Calculated properties

Mo4N3 (Cmmm) / HSE06 / near-Fermi-level density of states (DOS, window half-width ≈ 0.2 eV) 0.308 states/eV per atom
CaMgLa2 (Fm-3m) / BLYP / near-Fermi-level density of states (DOS, window half-width ≈ 0.2 eV) 0.987 states/eV per atom / mean carrier speed at the Fermi energy 3.538 10⁵ m/s / Voigt–Reuss–Hill shear modulus 14.60 GPa / E_VRH 37.32 GPa / second-order elastic constant C11 35.37 GPa / second-order elastic constant C12 24.28 GPa
TiNi (Pmma), on the lattice of TiPd / r²SCAN+SOC / near-Fermi-level density of states (DOS, window half-width ≈ 0.2 eV) 1.149 states/eV per atom
rock-salt HfC (Fm-3m), +3% biaxial strain in the (111) plane / SG4 / near-Fermi-level density of states (DOS, window half-width ≈ 0.2 eV) 0.151 states/eV per atom / mean carrier speed at the Fermi energy 5.843 10⁵ m/s / elastic strain energy 35.48 meV per atom / avg. in-plane stress (+ = tension) 14.85 GPa